Calculated properties

r2SCAN predicts that L12 PtFe3 (No. 221) (↑↑↓ spin order) has a density of states within about 0.2 eV of the Fermi level of 1.198 states/eV per atom, a mean Fermi velocity of 2.208 10⁵ m/s, a spin polarisation near the Fermi level of 31.82 %, a largest spin moment on one atom of 2.930 μB and an energy relative to the parallel start of 293.5 meV per Fe atom. Experiment gives PtFe3 (Cu3Au type, Pm-3m) an ordered moment of 2.7 μB (for Fe, 4.2 K, atomically ordered).
rev-vdW-DF2 predicts that H3Te2 (No. 1) (remark: without LO-TO splitting) has a highest zone-center phonon frequency of 1937 cm-1.
AM05 gives VRh (P4/mmm) a density of states within about 0.2 eV of the Fermi level of 1.074 states/eV per atom and a mean Fermi velocity of 4.449 10⁵ m/s.
rVV10 gives C4H4TlI3N2 (No. 2) (+1.5% [010] uniaxial strain, lateral dimensions fixed) (remark: doubtful) a hole mass (harmonic mean over directions) of 2.829 m_e.